Relaxed structures from a DFT study of Ga on Al's site near the interface of Al2O3 on GaN(0001)

They can include metastable forms and reference structures, such as a clean host or a free molecule. Learned potentials proposed many of the starting structures, and made any amorphous part.

A periodic cell (Al103Ga151H8N150O158, charge -1, net moment 1 μB), relaxed in HSE06:
570
Lattice="11.037 11.47 0 -11.92 11.47 0 -0.3313 -0.3754 23.6772" pbc="T T T"
N -3.596 5.515 0.044
N 3.016 12.392 0.019
N 5.179 14.736 0.017
N 0.349 21.554 0.037
N 2.533 3.991 0.082
N -0.507 4.795 0.097
N -4.494 8.561 0.148
N 0.821 10.129 0.109
N -3.163 13.922 0.125
N 8.313 13.936 0.122
N 2.092 15.505 0.098
N -0.956 16.257 0.138
N -4.048 16.957 0.061
N 0.34 1.685 0.195
N 4.758 6.249 0.189
N 6.974 8.546 0.171
N -7.567 9.365 0.187
N 3.917 9.367 0.176
N -5.368 11.638 0.232
N 6.108 11.651 0.248
N -0.084 13.177 0.216
N 4.318 17.752 0.192
N 1.699 7.069 0.253
N -1.396 7.849 0.256
N -2.288 10.895 0.268
N 9.153 10.886 0.284
N 1.246 18.542 0.269
N -1.872 19.298 0.306
Ga -8.934 10.621 0.738
Ga -6.758 12.941 0.673
Ga 4.747 12.978 0.698
Ga -9.76 13.656 0.704
Ga 1.739 13.689 0.717
Ga -4.559 15.199 0.681
Ga 6.938 15.226 0.684
Ga -0.99 3.023 0.761
Ga 1.235 5.247 0.785
Ga -1.875 6.02 0.777
Ga -4.905 6.759 0.772
Ga 3.498 7.579 0.813
Ga 0.368 8.372 0.834
Ga -5.8 9.824 0.819
Ga 5.676 9.829 0.818
Ga 2.591 10.651 0.761
Ga -0.494 11.365 0.829
Ga -3.604 12.191 0.841
Ga -1.431 14.484 0.781
Ga -7.605 15.928 0.756
Ga 3.884 15.952 0.764
Ga 0.788 16.725 0.818
Ga -2.337 17.471 0.813
Ga -5.357 18.215 0.781
Ga 3.043 19.051 0.829
Ga -0.1 19.83 0.841
Ga -0.958 22.806 0.793
Ga -2.765 9.087 0.861
Ga 8.688 9.084 0.893
Ga 7.87 12.208 0.855
N 2.114 2.2 2.676
N -0.969 2.98 2.719
N 4.309 4.486 2.719
N 1.235 5.266 2.734
N -1.853 6.026 2.737
N -4.94 6.794 2.733
N 6.534 6.787 2.743
N -8.939 10.623 2.707
N 2.56 10.633 2.725
N -6.735 12.91 2.665
N 4.759 12.924 2.687
N 1.68 13.686 2.691
N -1.414 14.45 2.732
N -4.524 15.198 2.681
N 6.969 15.21 2.687
N 3.873 15.971 2.729
N -0.966 22.847 2.74
N 3.446 7.567 2.756
N 0.364 8.338 2.769
N -2.744 9.096 2.79
N 8.726 9.095 2.818
N -5.827 9.856 2.757
N 5.656 9.86 2.764
N -0.519 11.388 2.762
N -3.627 12.161 2.771
N 7.855 12.169 2.785
N 0.788 16.742 2.759
N -2.306 17.488 2.764
N 2.997 19.039 2.765
N -0.088 19.805 2.777
Ga -8.488 12.405 3.342
Ga -6.28 14.683 3.334
Ga 5.212 14.698 3.34
Ga 0.354 1.7 3.357
Ga 2.549 3.976 3.357
Ga -0.53 4.757 3.377
Ga -3.623 5.509 3.355
Ga 4.765 6.272 3.357
Ga 1.681 7.046 3.385
Ga -1.41 7.809 3.379
Ga -4.512 8.575 3.393
Ga 6.958 8.571 3.408
Ga -7.607 9.363 3.371
Ga 3.881 9.36 3.375
Ga 0.81 10.12 3.398
Ga -2.295 10.886 3.394
Ga 9.182 10.888 3.404
Ga -5.409 11.656 3.36
Ga 6.076 11.658 3.373
Ga 3.004 12.419 3.351
Ga -0.079 13.181 3.368
Ga -3.191 13.955 3.366
Ga 8.295 13.961 3.374
Ga 2.114 15.459 3.37
Ga -0.976 16.226 3.395
Ga -4.079 16.968 3.366
Ga 4.329 17.753 3.36
Ga 1.233 18.522 3.402
Ga -1.862 19.277 3.397
Ga 0.353 21.587 3.404
N 0.344 1.692 5.319
N 2.537 3.98 5.318
N -0.536 4.748 5.334
N -3.628 5.52 5.309
N 4.758 6.286 5.313
N 1.666 7.039 5.335
N -1.417 7.807 5.33
N -4.513 8.59 5.336
N -7.615 9.36 5.322
N 3.871 9.355 5.327
N 0.787 10.107 5.341
N -2.298 10.882 5.339
N -5.406 11.654 5.31
N 6.079 11.652 5.324
N -8.5 12.406 5.303
N 2.986 12.411 5.31
N -0.094 13.17 5.322
N -3.184 13.943 5.322
N 8.3 13.941 5.334
N -6.281 14.693 5.296
N 5.205 14.699 5.302
N 2.099 15.461 5.328
N -0.98 16.224 5.346
N -4.075 16.987 5.319
N 4.318 17.765 5.315
N 1.22 18.517 5.349
N -1.861 19.28 5.349
N 0.339 21.578 5.349
N 6.964 8.588 5.354
N 9.182 10.883 5.355
Ga 4.31 4.498 5.927
Ga -4.947 6.798 5.944
Ga 3.432 7.565 5.947
Ga -5.846 9.871 5.95
Ga -6.739 12.918 5.947
Ga 3.876 15.974 5.928
Ga -0.091 -0.082 5.998
Ga 2.1 2.2 5.975
Ga -0.969 2.964 5.981
Ga -4.07 3.742 5.954
Ga 1.223 5.258 5.982
Ga -1.867 6.023 5.959
Ga 6.526 6.795 5.955
Ga -8.048 7.571 5.952
Ga 0.345 8.319 5.972
Ga -2.736 9.091 5.96
Ga 8.74 9.093 5.981
Ga 5.635 9.872 5.966
Ga -8.938 10.631 5.975
Ga 2.548 10.63 5.968
Ga -0.531 11.387 5.976
Ga -3.636 12.155 5.95
Ga 7.844 12.152 5.972
Ga 4.75 12.921 5.951
Ga 1.665 13.676 5.972
Ga -1.417 14.438 5.974
Ga -4.519 15.208 5.953
Ga 0.78 16.735 5.99
Ga -2.314 17.496 5.97
Ga -0.101 19.794 5.992
N 2.087 2.198 7.937
N -0.965 2.951 7.944
N -4.073 3.741 7.906
N 4.301 4.509 7.872
N -1.878 6.014 7.908
N -4.944 6.814 7.888
N 6.529 6.816 7.901
N -8.061 7.576 7.901
N 3.421 7.569 7.895
N 0.338 8.307 7.922
N -2.727 9.089 7.905
N 8.753 9.091 7.932
N -5.856 9.883 7.895
N 5.624 9.886 7.915
N -8.956 10.631 7.924
N 2.53 10.626 7.914
N -0.527 11.376 7.928
N -3.638 12.147 7.899
N 7.839 12.139 7.929
N -6.756 12.922 7.895
N 4.731 12.922 7.898
N 1.65 13.674 7.93
N -1.416 14.431 7.93
N -4.519 15.212 7.902
N 3.868 15.983 7.872
N -2.323 17.493 7.92
N -0.103 19.784 7.946
N -0.084 -0.095 7.956
N 1.209 5.254 7.952
N 0.766 16.733 7.96
Ga -2.748 2.454 8.541
Ga 2.56 3.975 8.546
Ga -6.716 6.304 8.485
Ga 4.757 6.296 8.494
Ga -4.513 8.618 8.504
Ga 6.965 8.619 8.525
Ga -7.623 9.368 8.535
Ga 3.856 9.357 8.537
Ga -2.3 10.88 8.547
Ga -5.416 11.674 8.542
Ga -3.194 13.927 8.534
Ga -6.298 14.706 8.508
Ga 5.185 14.703 8.509
Ga 2.123 15.454 8.535
Ga 0.342 1.667 8.638
Ga -0.58 4.749 8.581
Ga -3.644 5.53 8.555
Ga 1.669 7.05 8.559
Ga -1.426 7.787 8.561
Ga -10.697 10.084 8.618
Ga 0.78 10.08 8.582
Ga 9.184 10.879 8.586
Ga 6.056 11.673 8.578
Ga -8.508 12.402 8.587
Ga 2.977 12.4 8.567
Ga -0.108 13.145 8.597
Ga -1.025 16.222 8.579
Ga -4.088 17 8.56
Ga 1.228 18.527 8.578
Ga -1.865 19.26 8.588
N -6.709 6.326 10.405
N 4.765 6.313 10.418
N -4.511 8.67 10.433
N -6.306 14.728 10.435
N 5.173 14.72 10.44
N -2.749 2.458 10.476
N 2.584 3.971 10.506
N -3.681 5.535 10.515
N 1.685 7.022 10.533
N -1.435 7.752 10.505
N 6.966 8.673 10.458
N -7.639 9.384 10.473
N 3.837 9.361 10.474
N 0.782 10.016 10.537
N -2.29 10.886 10.485
N 9.201 10.884 10.534
N -5.439 11.721 10.483
N 6.015 11.725 10.538
N -8.534 12.397 10.544
N 2.945 12.392 10.518
N -3.192 13.933 10.47
N 2.15 15.451 10.493
N -4.121 17.006 10.522
N -1.866 19.225 10.539
N 0.334 1.63 10.638
N -0.612 4.746 10.559
N -10.688 10.016 10.582
N -0.121 13.117 10.578
N -1.057 16.22 10.553
N 1.247 18.497 10.562
Ga -4.099 3.721 11.045
Ga 1.214 5.218 11.011
Ga 0.771 16.684 11.005
Ga -1.015 2.929 11.147
Ga 4.356 4.555 11.088
Ga -4.981 6.877 11.07
Ga 6.493 6.871 11.071
Ga -7.997 7.596 11.078
Ga 3.468 7.575 11.089
Ga -2.725 9.111 11.061
Ga 8.754 9.105 11.098
Ga -5.861 9.932 11.055
Ga 5.601 9.92 11.094
Ga 1.657 13.678 11.144
Ga -1.458 14.405 11.137
Ga -4.544 15.191 11.053
Ga 3.925 16.035 11.067
Ga 2.111 2.213 11.221
Ga 0.317 8.228 11.202
Ga -8.954 10.614 11.215
Ga 2.517 10.602 11.17
Ga -0.538 11.284 11.221
Ga -3.649 12.145 11.155
Ga 7.825 12.147 11.175
Ga -6.775 12.984 11.156
Ga 4.662 13.004 11.193
Ga -1.958 6.028 11.27
Ga -12.003 11.259 11.309
Ga -2.401 17.496 11.277
Ga -0.117 19.702 11.255
H -3.598 12.106 12.695
H 7.879 12.117 12.713
O -4.913 7.41 12.828
O 6.544 7.382 12.834
O 0.649 16.466 12.836
O 1.134 5.04 12.85
O -7.595 7.545 12.877
O 3.819 7.465 12.898
O -2.435 8.957 12.886
O -6.165 10.044 12.865
O 5.247 9.969 12.901
O -7.092 13.341 12.942
O -4.619 14.839 12.873
O 6.852 14.817 12.864
O -7.221 16.215 12.947
O 4.349 16.289 12.902
O -2.878 20.408 12.923
O -0.328 10.774 13.003
O 2.518 10.832 13.038
O 4.22 13.507 12.968
O 1.385 13.869 12.976
O 1.83 2.471 13.063
O -1.096 3.01 13.078
O -2.472 6.126 13.119
O 0.163 7.803 13.067
O -8.952 10.832 13.101
O -1.52 14.467 13.079
O -2.91 17.602 13.136
O -0.241 19.285 13.147
O -0.712 22.134 13.1
Al -3.35 7.669 13.66
Al -3.824 19.132 13.672
Al 0.492 3.608 13.794
Al -6.189 8.437 13.804
Al 5.235 8.356 13.819
Al -6.349 14.747 13.752
Al 5.167 14.819 13.755
Al 0.113 14.996 13.77
Al -2.775 2.883 13.888
Al 0.82 6.401 13.928
Al -7.331 10.964 13.936
Al -3.201 14.384 13.88
Al 3.61 17.577 13.896
Al 0.396 17.826 13.929
Al 3.952 6.048 13.961
Al -0.947 9.21 13.994
Al 4.074 10.868 14.001
Al -1.385 20.63 14.081
Al 1.068 11.137 14.181
Al -10.378 11.062 14.328
Al 2.536 13.822 14.363
Al -9.145 13.849 14.581
O 8.208 12.781 14.747
O 2.002 17.667 14.721
O -0.293 5.246 14.818
O 2.36 6.25 14.85
O -4.514 8.641 14.84
O -3.263 12.819 14.757
Al -2.16 5.743 14.911
O 6.919 8.612 14.856
O 0.646 9.541 14.937
O -0.719 16.728 14.858
Al -2.577 17.213 14.912
O 5.064 6.835 15.047
O 4.169 9.374 14.999
O -7.22 9.476 14.963
O 5.111 11.912 14.981
O -6.385 11.961 15.037
O -7.842 15.024 15.024
O 3.709 15.088 14.976
O -6.418 6.908 15.068
O -1.867 7.626 15.074
O 2.679 12.177 15.127
O -2.315 19.09 15.105
O 0.399 0.724 15.188
O -2.507 4.014 15.165
O 9.394 10.212 15.209
O -2.041 10.28 15.168
O -8.875 12.195 15.233
O 0.008 12.225 15.176
O 6.23 14.432 15.212
O -5.282 14.453 15.223
O -2.967 15.509 15.168
O 0.219 21.008 15.238
O 1.012 14.558 15.279
O 1.284 3.113 15.38
Al 9.677 11.926 15.372
Al -1.752 12.001 15.357
O -3.99 5.934 15.613
Al 6.579 12.621 15.598
Al -4.888 12.651 15.595
O -4.4 17.425 15.686
Al -3.485 9.633 15.925
Al 7.906 9.636 15.943
Al -4.97 7.34 16.113
Al 6.455 7.314 16.129
Al -4.019 4.218 16.277
Al -4.469 15.699 16.281
O -4.206 11.084 16.548
Al -7.409 12.319 16.521
Al 4.054 12.295 16.486
Al 2.045 18.008 16.454
Al -0.218 4.962 16.618
Al 2.309 6.503 16.632
O 7.227 11.089 16.574
Al 0.263 13.498 16.615
Al 0.572 1.899 16.653
Al 3.987 9.123 16.697
Al -7.376 9.197 16.651
Al -7.595 15.425 16.748
Al 3.881 15.438 16.703
Al -0.552 16.663 16.652
O -8.823 8.236 16.823
Ga 0.94 9.54 16.762
O -1.54 13.023 16.786
O 0.325 18.177 16.788
O -1.196 1.358 16.859
O -1.797 5.782 16.889
Al 0.483 20.362 16.877
Al -1.852 7.58 17.034
O 2.493 8.227 17.001
O -2.168 17.327 16.985
Al -2.371 19.097 17.022
O 0.69 6.296 17.128
O -3.508 8.26 17.059
O 7.91 8.276 17.089
O -5.742 12.913 17.219
O 5.679 12.898 17.19
O -8.102 13.823 17.323
O 3.365 13.843 17.264
O 5.465 15.995 17.343
O 3.239 5.216 17.44
O 5.275 8.018 17.361
O -6.126 8.091 17.35
O -0.778 8.959 17.381
O 3.931 10.744 17.443
O -5.999 15.96 17.377
O 2.765 16.704 17.384
O -0.096 3.457 17.512
O -7.466 10.768 17.486
O -0.287 15.141 17.464
O -1.223 20.361 17.461
O -2.994 3.787 17.763
O -3.4 15.305 17.758
Al -1.941 2.416 18.033
Al -2.383 13.924 18.006
Al -4.757 11.813 18.066
Al 6.623 11.808 18.105
O -10.457 12.802 18.112
O 1.066 12.967 18.191
O -9.967 9.78 18.451
Al -2.42 5.327 18.681
O -3.388 12.624 18.727
Al -2.845 16.829 18.714
O 7.999 12.625 18.767
O -1.803 7.118 18.924
Al -8.578 13.771 19.025
Al 2.897 13.861 18.968
Al 5.102 7.618 19.086
Al -6.392 7.708 19.059
Al -1.128 9.373 19.067
O 1.974 10.068 19.064
O -2.252 18.684 19.05
O 5.789 10.759 19.249
Al -10.423 11.386 19.179
Al -6.002 16.066 19.203
Al 5.454 16.128 19.163
Al -1.702 20.744 19.153
O -5.532 10.784 19.265
O -0.556 11.065 19.313
Al -0.081 14.951 19.332
O -1.112 22.45 19.346
Al 0.301 3.404 19.382
O 2.141 3.63 19.355
O -0.78 4.892 19.449
Al 2.953 5.282 19.395
O 4.693 5.947 19.449
O -6.822 6.039 19.389
O -7.728 8.823 19.444
O -2.729 10.132 19.377
O 8.625 10.105 19.417
Al 3.814 10.574 19.353
Al -7.36 10.651 19.375
Al 1.145 11.588 19.35
O 1.738 15.203 19.389
O -1.187 16.439 19.433
Al 2.499 16.838 19.383
O 1.211 18.128 19.429
O -0.952 2.151 19.519
O 1.731 6.585 19.547
O -1.352 13.711 19.453
O 3.801 8.66 19.59
O -8.531 12.041 19.6
O -3.95 5.193 19.7
Al -0.163 6.622 19.689
Al 1.961 8.401 19.72
Al 9.369 11.933 19.688
Al -2.009 11.997 19.674
O 2.973 12.244 19.715
O -7.072 14.699 19.699
O 4.384 14.791 19.676
O -4.365 16.637 19.724
Al 1.492 19.922 19.656
Al -0.654 18.139 19.847
O -4.966 8.11 19.944
O 0.132 8.43 19.876
Al -4.306 9.683 19.864
Al 7.021 9.707 19.893
O 6.518 8.069 19.963
O -0.348 19.961 20.117
O -10.338 11.156 21.127
O 0.544 3.583 21.31
O 3.09 5.073 21.322
O -7.484 10.621 21.336
O 3.883 10.619 21.339
O 1.085 11.37 21.299
O 0.115 15.102 21.307
O 2.605 16.678 21.319
O -2.552 12.115 21.405
O 8.848 12.089 21.429
O -5.165 13.538 21.372
O 6.294 13.598 21.373
O -0.663 6.314 21.491
O -9.435 8.64 21.475
O 1.952 8.65 21.55
O -8.508 13.724 21.544
O -2.51 3.865 21.587
Al -3.862 5.14 21.643
O -4.153 9.743 21.631
Al -6.659 14.393 21.58
Al 4.811 14.456 21.578
O -2.938 15.314 21.601
O -6.088 16.21 21.569
O 5.37 16.279 21.565
O -1.145 17.771 21.576
O -3.412 6.931 21.716
O -1.33 9.288 21.724
O 7.188 9.759 21.666
Al -8.763 11.903 21.666
Al 2.752 12.007 21.714
O 3.018 13.845 21.651
Al -4.305 16.583 21.67
O 4.839 7.607 21.801
O -6.621 7.657 21.753
O -3.902 18.369 21.753
O -1.92 20.716 21.759
Al 0.022 21.045 21.763
Al 2.241 3.61 21.867
Al -0.854 4.529 21.868
Al -4.809 8.071 21.887
Al 6.626 8.051 21.902
Al 0.532 9.727 21.873
Al -3.552 13.598 21.918
Al 7.91 13.614 21.909
Al 1.811 15.165 21.875
Al -1.294 15.974 21.929
Al 4.501 5.863 22.001
Al -7.808 9 22.004
Al 3.639 8.979 21.969
Al 4.05 17.392 22.012
Al -1.779 7.53 22.096
Al -2.636 10.48 22.122
Al 8.73 10.461 22.138
Al -2.3 18.983 22.158
H -0.014 1.292 22.854
H 1.356 6.737 22.912
H -5.668 11.238 22.89
H 5.807 11.247 22.906
H -0.417 12.765 22.875
H 0.915 18.19 22.928
N -8.827 11.973 23.652
N -6.655 14.321 23.663
